Simulation summary

zirconium titanium niobium germanide (Zr2TiNbGe2) (space group P-4m2) by r²SCAN → volume 18.4 A^3/atom